According to SevenNet-l3i5 (machine-learned potential), Be2HgZnTe4 (space group Cm) has a formation energy from the elements of -0.30 eV atom⁻¹.
According to DFT-LDA, Y2Zn3Al (space group Cm) (remark: doubtful: it includes the strain energy of another functional's geometry) has a formation energy from the elements of -0.45 eV atom⁻¹.
According to r2SCAN+D4, Cd2Hg2S3Te (space group Pc) has a formation energy from the elements of -0.49 eV atom⁻¹.
At the SCAN level, D019 Ti3In (remark: doubtful: it includes the strain energy of another functional's geometry) shows a formation energy from the elements of -0.23 eV atom⁻¹.
According to DFT (PBEsol), YScB4 (space group Immm) has a formation energy from the elements of -0.72 eV atom⁻¹.
At the HSE06 hybrid DFT level, Al4Pb (space group I4/m) shows a formation energy from the elements of 0.23 eV atom⁻¹.
According to PET-MAD-S 1.6 (machine-learned potential), Cd2SPo (space group I-42d) has a formation energy from the elements of -0.56 eV atom⁻¹.
At the RPA@r2SCAN level, InSbO2 (space group R-3m) shows a formation energy from the elements of -1.34 eV atom⁻¹.